We ran PBEsol+DMFT on Al₅CoCuNiPt₂ (#38) and found that its maximum dynamically screened moment of a d shell in the paramagnetic state is 0.336 μB, its maximum instantaneous local moment of a d shell is 1.348 μB and its quasiparticle mass enhancement is 1.325.
We ran PBEsol+DMFT on a neutral iron vacancy (VFe) (11-fold site) in BFeNi (#51) (36-atom cell) and found that its maximum dynamically screened moment of a d shell in the paramagnetic state is 1.801 μB and its maximum instantaneous local moment of a d shell is 2.309 μB.
When FePt2Ni (P4/mmm) is calculated with PBEsol+DMFT, the maximum dynamically screened moment of a d shell in the paramagnetic state is 2.761 μB and the maximum instantaneous local moment of a d shell is 2.938 μB.
We ran PBEsol+DMFT on a neutral Sr vacancy in Sr3LaFe4O12 (Im-3m) (40-atom cell) and found that its maximum dynamically screened moment of a d shell in the paramagnetic state is 3.720 μB and its maximum instantaneous local moment of a d shell is 3.886 μB.
We ran PBEsol+DMFT on the (0001) Ti₂W₃ surface (#166) (9.1 Å film) and found that its maximum dynamically screened moment of a d shell in the paramagnetic state is 0.344 μB, its maximum instantaneous local moment of a d shell is 1.667 μB and its quasiparticle mass enhancement is 1.159.
We ran PBEsol+DMFT on CrIr3 (Pm-3m) and found that its maximum dynamically screened moment of a d shell in the paramagnetic state is 1.083 μB and its maximum instantaneous local moment of a d shell is 2.305 μB.
We ran PBEsol+DMFT on YH6Cu3O6Cl3 (P-3m1) (remark: not the ground state) and found that its maximum dynamically screened moment of a d shell in the paramagnetic state is 0.884 μB and its maximum instantaneous local moment of a d shell is 0.949 μB.
When germanium at the gallium position (GeGa) (4-fold site) in FeGa₄Sr (#51) (1 in 16) is calculated with PBEsol+DMFT, the maximum dynamically screened moment of a d shell in the paramagnetic state is 0.747 μB and the maximum instantaneous local moment of a d shell is 1.852 μB.
When a neutral nickel vacancy (VNi) in FeGe₄La₂Ni (#38) (32-atom cell) is calculated with PBEsol+DMFT, the maximum dynamically screened moment of a d shell in the paramagnetic state is 1.216 μB and the maximum instantaneous local moment of a d shell is 2.045 μB.
We ran PBEsol+DMFT on Nb5Se4 (I4/m) and found that its maximum dynamically screened moment of a d shell in the paramagnetic state is 0.103 μB and its maximum instantaneous local moment of a d shell is 1.707 μB.
We ran PBEsol+DMFT on Heusler Co2MnGa (Fm-3m) and found that its maximum dynamically screened moment of a d shell in the paramagnetic state is 3.292 μB and its maximum instantaneous local moment of a d shell is 3.504 μB.
When HfSi₄Ta₄V (#83) is calculated with PBEsol+DMFT, the maximum dynamically screened moment of a d shell in the paramagnetic state is 0.519 μB, the maximum instantaneous local moment of a d shell is 1.916 μB and the quasiparticle mass enhancement is 1.217.
When manganese at the titanium position (MnTi) (12-fold site) in Te₄Ti₅ (#87) (6.67% Mn) is calculated with PBEsol+DMFT, the maximum dynamically screened moment of a d shell in the paramagnetic state is 2.925 μB and the maximum instantaneous local moment of a d shell is 3.212 μB.
We ran PBEsol+DMFT on the (110) surface of MnFe4Ni5 (P4/m) (7.8 Å film) and found that its maximum dynamically screened moment of a d shell in the paramagnetic state is 3.346 μB and its maximum instantaneous local moment of a d shell is 3.547 μB.
We ran PBEsol+DMFT on Mn6N (C2/m) and found that its maximum dynamically screened moment of a d shell in the paramagnetic state is 0.577 μB and its maximum instantaneous local moment of a d shell is 2.153 μB.
When the (112̄0) Ni₂SbSn surface (#187) (3.9 Å film) is calculated with PBEsol+DMFT, the maximum dynamically screened moment of a d shell in the paramagnetic state is 0.030 μB, the maximum instantaneous local moment of a d shell is 0.975 μB and the quasiparticle mass enhancement is 1.197.